Calculated properties

Within DFT (PBE), NaAlGe [P4/nmm] is found to have an E_f of -0.2 eV atom⁻¹.
BaCaSn2O6 [Fm-3m] was studied in DFT (r2SCAN), where its E_f equals -2.4 eV atom⁻¹.
Within PET-OMat-S (machine-learned potential), PtSi4 [P4/nbm] is found to have an E_f of -0.1 eV atom⁻¹.
Within DFT (PBE), In2Al4As3P3 [P3m1] (remark: doubtful: it includes the strain energy of another functional's geometry) is found to have an E_f of -0.4 eV atom⁻¹.
Al3GaN4 [P63mc] was studied in DFT (PBE) (remark: doubtful: it includes the strain energy of another functional's geometry), where its E_f equals -1.3 eV atom⁻¹.
Within PET-OMat-S (machine-learned potential), SnGeSeTe [Cm] is found to have an E_f of -0.2 eV atom⁻¹.
CoGe2 [P-3m1] was studied in MACE-MPA-0 (machine-learned potential), where its E_f equals 0.1 eV atom⁻¹.
Mo2WSn6 [C222] was studied in r²SCAN+rVV10 (remark: doubtful: it includes the strain energy of another functional's geometry), where its E_f equals 0.3 eV atom⁻¹.
CaInAl2As [P3m1] was studied in revPBE (remark: doubtful: it includes the strain energy of another functional's geometry), where its E_f equals -0.2 eV atom⁻¹.
Within PBE+D3(BJ), a two-dimensional crystal of BiVC2 [P6_3mc] (1 ML) is found to have an E_f of 1.0 eV atom⁻¹.
Within DFT (LDA), MgMn6Al3As3 [P-6m2] (remark: doubtful: it includes the strain energy of another functional's geometry) is found to have an E_f of -0.1 eV atom⁻¹.
Ag3In2 [R-3m] was studied in DFT (r2SCAN), where its E_f equals 0.0 eV atom⁻¹.
Si2CGe [P3m1] was studied in DFT (LDA) (remark: doubtful: it includes the strain energy of another functional's geometry), where its E_f equals 0.3 eV atom⁻¹.
Hg3Zn2SeTe4 [R3m] was studied in r²SCAN+D4 (remark: doubtful: it includes the strain energy of another functional's geometry), where its E_f equals -0.3 eV atom⁻¹.
Within DFT (PBEsol), Al3In3Ga2P2As6 [Pm] is found to have an E_f of -0.3 eV atom⁻¹.
Within DFT (PBEsol), MnS2 [Pnma] (remark: not the ground state) is found to have an E_f of -0.5 eV atom⁻¹. In experiments on MnS2 (hauerite, Pa-3), the formation enthalpy is -223.8 kJ/mol (298 K).
Within DFT (PBEsol), AlTaCSi [R3m] is found to have an E_f of -0.2 eV atom⁻¹.
Hf4Sc2FeSb2 [Amm2] was studied in SCAN, where its E_f equals -0.4 eV atom⁻¹.
Within PET-OMat-S (machine-learned potential), In3GaSbN3 [Pm] is found to have an E_f of 0.1 eV atom⁻¹.
Ti3VO8 [Cm] was studied in DFT (PBEsol), where its E_f equals -2.9 eV atom⁻¹.
Within DFT (r2SCAN), TaVWN3 [P-6] is found to have an E_f of -1.0 eV atom⁻¹.
Ga3As2Sb [Imm2] was studied in BLYP+D3(BJ) (remark: doubtful: it includes the strain energy of another functional's geometry), where its E_f equals -0.3 eV atom⁻¹.
Within DFT (r2SCAN), SnGeSi [P3m1] (remark: doubtful: it includes the strain energy of another functional's geometry) is found to have an E_f of 0.1 eV atom⁻¹.
Within MACE-MPA-0 (machine-learned potential), FeCoSeTe [Pmm2] (remark: doubtful: it includes the strain energy of another functional's geometry) is found to have an E_f of -0.2 eV atom⁻¹.
In4As2PSb [I-4] was studied in DFT (PBEsol), where its E_f equals -0.1 eV atom⁻¹.
Within DFT (PBEsol), a sheet of PdTa2Te2SSe3 (remark: doubtful: it includes the strain energy of another functional's geometry) is found to have an E_f of -0.6 eV atom⁻¹.
HfZrTiSiO8 [I-4m2] was studied in MS2 (remark: doubtful: it includes the strain energy of another functional's geometry), where its E_f equals -3.2 eV atom⁻¹.
Within DFT (PBEsol), AgGaO2 [P3m1] is found to have an E_f of -1.0 eV atom⁻¹.
Within DFT (r2SCAN), ordered Ni2Ge0.5Si0.5 [Pmn2_1] is found to have an E_f of -0.4 eV atom⁻¹.
Within r²SCAN+rVV10, BN [P-6m2] is found to have an E_f of -1.4 eV atom⁻¹. Experimentally, BN (phase not stated) has a formation enthalpy of -60.1 kcal/mol (298 K, mean of calorimetric and equilibrium measurements).
Ag2AlF5 [P4/mmm] was studied in PBE+D3(BJ), where its E_f equals -2.2 eV atom⁻¹.
Within MACE-MPA-0 (machine-learned potential), TlGaSe2 [I4/mcm] is found to have an E_f of -0.6 eV atom⁻¹.